Simulation summary

* amorphous InGaZnO4 (cooled at 270 K/ps), O atom (bonded to 2 In and 1 Ga; to 3 In and 1 Ga without the defect; 3.61 Å from the defect) at interstitial H (charge -1; as a hydroxyl; nearest metals Ga at 2.5 Å, In at 2.7 Å, Zn at 3.0 Å, In at 3.4 Å and In at 3.5 Å): LAK on r2SCAN geometries (remark: such values missed their lab check; a learned potential made the glass; it may ionize in a larger cell; metals trap two of the electrons, and in HSE06 such forms are almost never as stable as charge +1; the sign means little, as η is near 1) C_Q(¹⁷O) -4.31 MHz